HSE06-D3(BJ)//r2SCAN+rVV10 run on Si0.5Ge0.5(100)-(2×1), with one Cl on each dimer atom, etch step Cl(g) → Cl (on its neighbour Si), with none of the surface's bonds parted (the first reaction of Cl• near the Si-Si back bond of (*GeCl)(*Si)2SiCl), near the site: one Si atom starts bonded to Si at 2.35, Ge at 2.38, Ge at 2.40, Ge at 2.40 Å, 1.22 nm² cell (remark: not checked against measurements; one random arrangement of the alloy; without the halogen atom's spin-orbit coupling) finished: adsorption energy before reaction (negative if bound) = -0.24 eV
RPBE//r2SCAN+rVV10 run on clean, OH-free siloxane surface of α-quartz SiO2(0001), reaction H2 → H* + H* (dissociative adsorption), 1.44 nm² cell (remark: not checked against measurements) finished: reactant adsorption energy (negative if bound) = 0.01 eV, ΔEr (separated reactants → product) at the best site found = 0.34 eV
HSE06-D3(BJ)//r2SCAN+rVV10 run on clean (-111) facet of m-HfO2, etch step *HfF + HF(g) → *HfF-F + H (on 1 O), where F is shared with Hf (HF splitting its H-F bond; once the site has reacted with 1 HF), 1.31 nm² cell (remark: not checked against measurements) finished: adsorption energy before reaction (negative if bound) = -1.13 eV, E(product) − E(separated reactants) = -1.33 eV
RPBE//r2SCAN+rVV10 run on otherwise H-terminated diamond (111) surface, reaction H(g) + SiH3* → SiH2* + H2(g) (abstraction by a radical) at a surface C atom, a neighbouring C bears H, 0.88 nm² cell (remark: not checked against measurements) finished: adsorption energy before reaction (negative if bound) = 0.09 eV, reaction energy from separated reactants to separated products = -0.89 eV, reaction energy to the adsorbed product state, referenced to the separated reactants, before desorption = -0.88 eV, desorption energy E_des (gaseous product) = -0.02 eV
HSE06-D3(BJ)//r2SCAN+rVV10 run on bare 4H-SiC(11-20), etch step CH2F2(g) → CH2 (on 1 Si) + 2 F (each on 1 Si) (CH2F2 breaking its C-F bond), 1.07 nm² cell (remark: not checked against measurements) finished: adsorption energy before reaction (negative if bound) = -0.57 eV
HSE06-D3(BJ)//r2SCAN+rVV10 with a ωB97M-V cluster correction run on dimerized Ge(100)-(2×1) with one terminal Ge-H bond per dimer atom, etch step (*Ge)2(*GeH)Ge(OH) + HF(g) → (*Ge)(*GeH)GeF(OH) + *GeH (HF breaking the Ge-Ge back bond), 1.28 nm² cell (remark: not checked against measurements) finished: reactant adsorption energy (negative if bound) = -0.60 eV, E(product) − E(separated reactants) = 0.08 eV
r2SCAN+rVV10 run on adsorbate-free GaP(110), reaction Te(C2H5)2(g) → TeC2H5* + C2H5* (dissociative adsorption; TeC2H5 goes to the Ga atom and C2H5 to the P atom) at two bonded surface atoms (bare Ga and bare P), 1.25 nm² cell (remark: not checked against measurements) finished: reactant adsorption energy (negative if bound) = -1.50 eV, energy of reaction from isolated reactants to product = -1.93 eV
HSE06-D3(BJ)//r2SCAN+rVV10 run on Si(111), with one H on each top Si atom, reaction Si-H* + Ti(NMe2)4 → Si-Ti(NMe2)3* + HNMe2 (ligand exchange on a hydrogen-ended surface), 1.15 nm² cell (remark: not checked against measurements) finished: reactant adsorption energy (negative if bound) = -0.69 eV, reaction energy from separated reactants to separated products = -0.26 eV
r2SCAN+rVV10 run on unpassivated Rh(111) surface, reaction TaCl5 → TaCl4* + Cl* (dissociative adsorption), 0.99 nm² cell (remark: not checked against measurements; r2SCAN+rVV10's magnetism here may be an artefact) finished: adsorption energy before reaction (negative if bound) = -3.54 eV, energy of the product relative to the separated reactants = -3.95 eV, E(product, best site found) − E(separated reactants) = -4.05 eV
HSE06-D3(BJ)//r2SCAN+rVV10 run on bare amorphous Al2O3, ligand transfer O* + Hacnac → O-H* + acnac* (acnac = 4-iminopent-2-en-2-olate), which hands acnac to a top Al atom (originally bonded to 3 O), 1.11 nm² cell (remark: not checked against measurements; one patch of a glass that a learned potential made) finished: adsorption energy before reaction (negative if bound) = -2.16 eV, E(product) − E(separated reactants) = -2.50 eV, reaction energy relative to the separated reactants, surface in its most stable configuration found = -2.83 eV
ωB97M-V//r2SCAN+rVV10 run on F-terminated bixbyite Y2O3(111) (3.1 F nm⁻²), ligand transfer F* + SiHCl(CH3)2 → Cl* + SiHF(CH3)2, which hands Cl to a top Y atom (originally bonded to 3 O and 3 F), 1.94 nm² cell (remark: not checked against measurements; the reagent may bind far more strongly at the surface's O) finished: adsorption energy before reaction (negative if bound) = -0.69 eV
rev-vdW-DF2//r2SCAN+rVV10 run on hydroxylated rutile-phase SnO2(110) bearing 4.7 terminal and 4.7 bridging OH groups per nm², reaction O-H* + Sn(OMe)4 → O-Sn(OMe)3* + MeOH (first ligand exchange), 1.29 nm² cell (remark: not checked against measurements; other bonds change too; sensitive to the slab's thickness) finished: adsorption energy before reaction (negative if bound) = -1.53 eV, reaction energy from separated reactants to separated products = -0.47 eV, reaction energy to the adsorbed product state, referenced to the separated reactants, before desorption = -1.13 eV, desorption energy E_des (gaseous product) = 0.66 eV
RPBE//r2SCAN+rVV10 run on fluorinated wurtzite ZnO(10-10) (11.9 F nm⁻²), etch step HBr(g) → Br (on 2 Zn) + H (on 1 O), with the surface's O-Zn formed, and F-Zn and O-Zn parted (HBr splitting its H-Br bond, starting over Zn and O), 1.34 nm² cell (remark: not checked against measurements; the surface is metastable, as it has a lower form) finished: reactant adsorption energy (negative if bound) = 0.23 eV, E(product) − E(separated reactants) = -0.59 eV
HSE06-D3(BJ)//r2SCAN+rVV10 run on (110) MgF2, ligand transfer F* + Ga(NMe2)3 → NMe2* + GaF(NMe2)2, which hands NMe2 to a top Mg atom (originally bonded to 5 F), 1.58 nm² cell (remark: not checked against measurements) finished: adsorption energy before reaction (negative if bound) = -2.20 eV, reaction energy from the separated reactants to the separated products = 1.71 eV, reaction energy to the adsorbed products, referenced to the separated reactants, excluding desorption = -0.48 eV, desorption energy of the product molecule = 2.19 eV
RPBE//r2SCAN+rVV10 run on NH2/NH-terminated a-Si3N4 (4.3 NH2 nm⁻², 4.3 NH nm⁻²), etch step (*N)2(*NH)SiF + H2O(g) → (*N)2SiF(OH)···*NH2 (H2O adding across the Si-N back bond (to *NH)), at the Si that starts bonded to F at 1.61, N at 1.70, N at 1.78 and N at 1.82 Å, 1.16 nm² cell (remark: not checked against measurements; one patch of a glass that a learned potential made; one site of one small amorphous model; the surface is metastable, as it has a lower form) finished: reactant adsorption energy (negative if bound) = -0.22 eV
rev-vdW-DF2//r2SCAN+rVV10 run on bare Cu(111), reaction Ni(CO)4 → Ni(CO)3* + CO* (dissociative adsorption), 0.88 nm² cell (remark: not checked against measurements) finished: adsorption energy before reaction (negative if bound) = -0.65 eV, energy of the product relative to the separated reactants = -0.81 eV, E(product, best site found) − E(separated reactants) = -1.20 eV
r2SCAN+rVV10 run on bare amorphous InGaZnO4, reaction SiH(NMe2)3 → SiH(NMe2)2* + NMe2* (dissociative adsorption), 1.16 nm² cell (remark: not checked against measurements; includes a rearrangement of the surface; one patch of a glass that a learned potential made) finished: reactant adsorption energy (negative if bound) = -2.86 eV
r2SCAN+rVV10 run on RuO2(110) surface, no adsorbates or surface termination groups, reaction H2O → OH* + H* (dissociative adsorption), 1.18 nm² cell (remark: not checked against measurements; r2SCAN+rVV10's magnetism here may be an artefact) finished: adsorption energy before reaction (negative if bound) = -1.42 eV, energy of the product relative to the separated reactants = -1.55 eV
r2SCAN+rVV10 run on InAs(110) surface, no adsorbates or surface termination groups, reaction SiH3(NiPr2) → SiH3* + NiPr2* (dissociative adsorption), 1.57 nm² cell (remark: not checked against measurements) finished: adsorption energy before reaction (negative if bound) = -0.81 eV, energy of the product relative to the separated reactants = -0.06 eV, E(product, best site found) − E(separated reactants) = -0.23 eV
HSE06-D3(BJ)//r2SCAN+rVV10 with a ωB97M-V cluster correction run on otherwise H-covered Ge(001)-2×1, reaction SiH2Cl2(g) → SiH2Cl* + Cl* (dissociative adsorption; SiH2Cl goes to the Ge atom and Cl to the B atom) at the two atoms of one dimer (bare Ge and bare B), 2.56 nm² cell (remark: not checked against measurements) finished: adsorption energy before reaction (negative if bound) = -0.50 eV
HSE06-D3(BJ)//r2SCAN+rVV10 run on uncovered GaAs (110) crystal face, etch step *AsH + HCl(g) → Cl (on 1 Ga) + *AsH-H (HCl splitting its H-Cl bond; once the site has reacted with 1 HCl), 1.35 nm² cell (remark: not checked against measurements) finished: reactant adsorption energy (negative if bound) = -0.75 eV, E(product) − E(separated reactants) = -0.45 eV
RPBE//r2SCAN+rVV10 run on 2×2-reconstructed InN(0001) surface with N adatoms and H coverage, reaction SiH4(g) + H* → SiH3* + H2(g) (exchange with a surface group; the molecule's Si atom gives one of its own H atoms to the leaving group, and takes the surface's) at a surface N adatom, 1.30 nm² cell (remark: not checked against measurements) finished: adsorption energy before reaction (negative if bound) = 0.21 eV, reaction energy from separated reactants to separated products = 0.10 eV, reaction energy to the adsorbed product state, referenced to the separated reactants, before desorption = 0.12 eV, desorption energy E_des (gaseous product) = -0.02 eV
rev-vdW-DF2//r2SCAN+rVV10 run on clean AlAs(001)-c(4×4)β, reaction Si2H6(g) → SiH3* + SiH3* (dissociative adsorption) at the two atoms of one dimer (bare As and bare As), the dimer is the middle one of its block, 1.28 nm² cell (remark: not checked against measurements) finished: reactant adsorption energy (negative if bound) = -0.34 eV
HSE06-D3(BJ)//r2SCAN+rVV10 run on H-covered GaN(0001), reaction Zn(C2H5)2(g) + H* → ZnC2H5* + C2H6(g) (exchange with a surface group; the molecule's C atom bonds to the surface group's H atom, and the rest of the molecule stays on the surface) at a surface Ga atom, H on three top atoms in four, 1.05 nm² cell (remark: not checked against measurements) finished: adsorption energy before reaction (negative if bound) = -1.27 eV, reaction energy from separated reactants to separated products = -1.20 eV